DFT results

formula	symmetry	method	remark	result
SrLaAg₂Ge₂	P-3m1	DFT-PBEsol	-	K0 59 GPa
BaPtZn₂Si	I4mm	r²SCAN+SOC	-	volume per atom 21 Å³ per atom
Cd₄PbS₅	R3m	r²SCAN+rVV10	doubtful: it includes the strain energy of another functional's geometry	formation energy per atom -0.7 eV per atom
Cd₃ZnSe₄	R3m	MACE-MPA-0 (machine-learned potential)	-	formation energy per atom -0.6 eV per atom